At the HSE06 level, monoclinic Mg$_{4}$Ga$_{2}$BiSbN$_{8}$ (space group Pm, No. 6) shows a conduction-band effective mass of 0.20 m0.
At the HSE12s level, rhombohedral Hf$_{3}$N (space group R$\bar{3}$c, No. 167) shows a density of states within about 0.2 eV of the Fermi energy of 0.520 states/eV per atom.
According to vdW-DF-C09, a neutral Li interstitial in RbLuO2 (space group P63/mmc) (32-atom cell, from the pure elements) (remark: doubtful: it includes the strain energy of another functional's geometry) has an E$_{f}$ of 2.30 eV.
According to DD-RSH-CAM, Al-site B (site 3 of 3) in tetragonal GaAl$_{5}$P$_{6}$ (space group P$\bar{4}$m2, No. 115) (substituted fraction x = 1/20) has a calculated max. energy gap near E$_{F}$ of 2.311 eV and a calculated E$_{gap}$ (HOMO-LUMO) of 2.311 eV.
At the GW (G0W0@PBEsol) level, CdTiTeO6 (space group P312) shows a calculated direct band gap of 4.403 eV.
According to rev-vdW-DF2, the (11-20) surface of Au3Sb2 (space group R-3m) (7.9 Å film) (remark: doubtful: it includes the strain energy of another functional's geometry) has an E$_{surf}$ of 0.82 J/m2.
At the HSEsol level, the (11-20) surface of Zr4Sb2AsP (space group P-3m1) (9.6 Å film) shows a workfunction of 4.04 eV.
According to r2SCAN, Cs2YbBrCl3 (space group Immm) has an avg. NN distance (Br) of 2.792 angstrom.
According to PBEsol, the (10$\bar{1}$1) surface of rhombohedral Au$_{3}$SnBi$_{3}$ (space group R$\bar{3}$, No. 148) (film 13.6 angstroms in thickness) has a density of states within about 0.2 eV of the Fermi energy of 0.415 states/eV per atom.
According to MS0, the (100) surface of monoclinic Nb$_{2}$Se (space group C2/m, No. 12) (film 13.9 angstroms in thickness) (remark: doubtful: it includes the strain energy of another functional's geometry) has an E$_{surf}$ of 0.95 J/m2.
At the PBEsol level, Ca2Pb2TeS3 (space group I4/mmm) shows a direction-averaged hole mass m$_{h}$ (harmonic mean) of 0.138 m0, an isotropic shear modulus μ (Hill approximation) of 28.70 GPa, a Hill-averaged Young's modulus of 73.09 GPa, a highest Γ-point phonon frequency of the simulation cell of 245.4 cm⁻¹, a formation energy referenced to the P4/mmm phases of CaPbTe$_{2}$ and CaPbS$_{2}$ of 66.52 meV per atom and a Hill-averaged Poisson ratio of 0.274.
According to optB86b-vdW, the (010) surface of PtPd5 (space group C2/m) (16.5 Å film) has a workfunction of 5.16 eV.
At the PBEsol level, a neutral Ag interstitial in Ag5Cu (space group P4/mmm) (24-atom cell, Cu-rich) shows an E$_{f}$ of 2.28 eV.
According to r2SCAN, Sn-site Pb in monoclinic ordered Si$_{0.5}$Ge$_{0.375}$Sn$_{0.125}$ (space group C2, No. 5) (substituted fraction x = 1/6) has a cell parameter a of 8.052 angstrom, a b-axis lattice constant of 11.38 angstrom, a c lattice constant of 3.991 angstrom, a mean distance between the dopant and its 4 nearest neighbours of 2.594 angstrom and a relative change in mean atomic volume of 0.373 %.
According to PET-OMAD-S (machine-learned potential), triclinic ordered Zn$_{0.5}$Cd$_{0.5}$N$_{6}$ (space group P1, No. 1) has a formation energy from the elements of 0.31 eV atom⁻¹.
According to PBEsol, tetragonal ScNiC$_{2}$ (space group P4/nmm, No. 129) has a V/N of 10.0 Å³/atom.
At the r2SCAN level, tetragonal Sr$_{2}$TiPtO$_{6}$ (space group I4/m, No. 87) (remark: doubtful) shows a conduction-band effective mass of 0.39 m0.
At the HSE06 level, the neutral H interstitial in monoclinic Lu$_{2}$GeSiO$_{7}$ (space group Cm, No. 8) (supercell of 33 atoms) shows a maximum host-atom displacement of 0.458 angstrom.
According to PBEsol, the (100) surface of monoclinic B$_{5}$As$_{3}$Sb$_{2}$ (space group C2, No. 5) (film 15.7 angstroms in thickness) has an electron affinity (EA) of 4.91 eV.
According to PET-MAD-S 1.6 (machine-learned potential), rhombohedral Sr$_{2}$La$_{2}$MgIn$_{3}$ (space group R3m, No. 160) has a formation energy from the elements of -0.47 eV atom⁻¹.
At the HSE03 level, rhombohedral Ti$_{7}$PtC$_{5}$ (space group R$\bar{3}$m, No. 166) (dopant pair: middle) (remark: doubtful: it includes the strain energy of another functional's geometry) shows a pair interaction energy (negative = attractive) of -0.568 eV.
According to HSE06, the (110) surface of Ti5Mo3 (space group P4/mmm) (6.7 Å film) has a workfunction of 4.70 eV.
According to PBEsol, the (001) surface of monoclinic CrRu$_{2}$ (space group C2/m, No. 12) (film 18.1 angstroms in thickness) has an E$_{surf}$ of 3.42 J/m2.
According to PBEsol, monoclinic ordered Zr$_{1.5}$Ti$_{0.5}$B (space group Cm, No. 8) has a formation energy from the elements of -0.47 eV atom⁻¹.
At the HSE06+D3(BJ) level, triclinic TaMo$_{3}$S$_{4}$Se$_{4}$ (space group P1, No. 1) shows a density of states within about 0.4 eV of the Fermi energy of 0.210 states/eV per atom.
At the r2SCAN level, the (110) surface of tetragonal Hf$_{5}$Ru$_{4}$In (space group P4/mmm, No. 123) (film 4.5 angstroms in thickness) shows a workfunction of 4.19 eV.
According to TM, a neutral Ag interstitial in tetragonal potassium tetrafluoroargentate(III) (space group I4/mcm, No. 140) (supercell of 24 atoms) has a calculated max. energy gap near E$_{F}$ of 2.745 eV and a calculated E$_{gap}$ (HOMO-LUMO) of 0.000 eV.
At the optB88-vdW level, a neutral vacant As site (site 1 of 3) in tetragonal Sr$_{2}$MgCu$_{3}$As$_{4}$ (space group P$\bar{4}$m2, No. 115) (supercell of 40 atoms) shows a density of states within about 0.4 eV of the Fermi energy of 0.171 states/eV per atom.
According to MACE-MPA-0 (machine-learned potential), rhombohedral ordered SrIn$_{0.5}$Ga$_{1.5}$O$_{4}$ (space group R$\bar{3}$m, No. 166) has a bulk modulus B$_{0}$ of 120 GPa.
At the PBEsol+D3(BJ) level, trigonal Pu$_{2}$TaRh$_{9}$ (space group P$\bar{3}$m1, No. 164) (remark: doubtful: a missing or small moment may come from starting with too little spin, or none) shows a density of states within about 0.4 eV of the Fermi energy of 2.541 states/eV per atom and a formation energy referenced to the Pm$\bar{3}$m phases of PuRh$_{3}$ and TaRh$_{3}$ of 17.04 meV per atom.
At the r2SCAN level, the (110) surface of tetragonal Ta$_{2}$NbRu$_{2}$Cu (space group P4mm, No. 99) (film 8.5 angstroms in thickness) shows an E$_{surf}$ of 2.25 J/m2.
At the LDA level, the (010) surface of orthorhombic NiSn$_{2}$ (space group Pnma, No. 62) (film 8.0 angstroms in thickness) shows a workfunction of 4.62 eV.